- aluminum nitride AlN, C–Mg complex (C_{N}–Mg_{Al}), charge +1, spin 1/2, about C1 symmetry, nucleus: N with 4 Al at 1.85 to 1.90 Å, 3.09 Å from the atom with the most spin: HSE06 (remark: this charge is never the stable one) smallest-magnitude principal value of the ¹⁴N hyperfine tensor 4.97 MHz, intermediate-magnitude principal value of the ¹⁴N hyperfine tensor 5.00 MHz, largest-magnitude principal value of the ¹⁴N hyperfine tensor 11.7 MHz, core-polarization correction to the ¹⁴N Fermi-contact hyperfine coupling -2.06 MHz
- gallium nitride GaN, Sc–N complex (Sc_{Ga}–N_{i}), charge 0, spin 1/2, about C1 symmetry, nucleus: N with 1 N at 1.34 Å, 1 Ga at 1.84 Å and 1 Sc at 2.01 Å, part of the defect and with the most spin: HSE06 smallest-magnitude principal value of the ¹⁴N hyperfine tensor -6.11 MHz, intermediate-magnitude principal value of the ¹⁴N hyperfine tensor -7.99 MHz, largest-magnitude principal value of the ¹⁴N hyperfine tensor 87.2 MHz, core-polarization correction to the ¹⁴N Fermi-contact hyperfine coupling -31.5 MHz
- BN [F-43m], Be on B's site next to Mg on B's site, charge -1, spin 1/2, about Cs symmetry, nucleus: N with 3 B at 1.53 to 1.54 Å and 1 Be at 1.67 Å, 2.42 Å from the atom with the most spin: HSE06 smallest-magnitude principal value of the ¹⁴N hyperfine tensor 5.38 MHz, intermediate-magnitude principal value of the ¹⁴N hyperfine tensor 5.46 MHz, largest-magnitude principal value of the ¹⁴N hyperfine tensor 27.6 MHz, core-polarization correction to the ¹⁴N Fermi-contact hyperfine coupling -7.16 MHz